wurtzite ZnO (P6₃mc), N(O)-V(O), charge -1, Cs symmetry | RPBE at r2SCAN's lattice | mean distance from N to 4 Zn neighbours (for the defect's N) 1.920 Å